First-principles data

Formula & Space group & Case & Functional & Remark & Result \\
\hline
D019 Co$_3$Pt & - & neutral C at an interstitial site ($\mathrm{C_{i}}$), 24-site supercell & DFT-HSE06 & doubtful: the cells may be in different spin or electronic states, so their differences needn't come from the stated change & density of states within about 0.4 eV of the Fermi energy 0.320 states/eV per atom; electron spin polarization in an energy window around E$_F$ -27.16 %; net μ$_{spin}$ per cell 37.61 Bohr magnetons; maximum local spin moment 2.208 Bohr magnetons \\
ScZrFeSiGe & Cm & - & r2SCAN+rVV10 & - & density of states within about 0.4 eV of the Fermi energy 0.627 states/eV per atom; ScZrFeGe$_2$–ScZrFeSi$_2$ mixing energy (C2/m endmembers as reference) 0.013 meV/atom \\
HfZr2TiN4 & I-4m2 & neutral N vacancy (next to 2 Hf, 1 Ti and 3 Zr), 32-atom cell & DFT (LDA) & - & density of states within about 0.4 eV of the Fermi energy 0.381 states/eV per atom \\
Pd$_2$AuZn$_3$ & #123 & neutral Au-on-Pd antisite defect ($\mathrm{Au_{Pd}}$), 24-site supercell & DFT-HSE06 & - & density of states within about 0.4 eV of the Fermi energy 0.259 states/eV per atom \\
Nb1 O8 Ru2 W1 & Pmmm, No. 47 & v_Ru[0] center (site 2 of 2), cell size N_atoms = 36 & HLE17 & - & density of states within about 0.4 eV of the Fermi energy 0.601 states/eV per atom \\
CrCuAl & P4/nmm & - & WC & - & density of states within about 0.4 eV of the Fermi energy 0.470 states/eV per atom \\
Ti5TaC5 & P-1 & neutral Ta interstitial, 33-atom cell & DFT-r2SCAN & - & density of states within about 0.4 eV of the Fermi energy 0.305 states/eV per atom \\
BaNiIrAs$_2$ & #22 & - & DFT-PBEsol & - & density of states within about 0.4 eV of the Fermi energy 0.792 states/eV per atom \\